{"compound": "monoclinic HfO2", "space_group": "P2_1/c, No. 14", "system": "complex formed by an interstitial N atom and substitutional Si on the Hf site, charge 0, spin 1/2, about C1 symmetry, nucleus: Hf with 7 O at 2.03 to 2.36 Å and 1 N at 2.77 Å, 2.77 Å from the atom with the most spin", "method": "HSE06", "remark": "this charge is never the stable one; the isotropic part lacks core polarization", "Hf-177 isotropic HFCC [MHz]": 22.2, "axial part (A∥ − A_iso)/2 of the ¹⁷⁷Hf hyperfine tensor [MHz]": 2.62}